Formula & Case & Functional & Remark & Work function of the surface without the monolayer [eV] \\
\hline
bare Al(111) substrate & ordered monolayer of the sulfonic acid C4H10O3S (R-SO3H → RSO3* + ½ H2, R = butyl), 4.15 molecules per nm², 2 per cell & optB88-vdW on rev-vdW-DF2 geometries & not checked against measurements; noisy by about 0.05 eV & 4.21 \\
bare Cu(110) substrate & ordered monolayer of the thiol C8H18S (R-SH → RS* + ½ H2, R = octyl), 5.58 molecules per nm², 1 per cell & optB88-vdW on rev-vdW-DF2 geometries & not checked against measurements; noisy by about 0.05 eV & 4.75 \\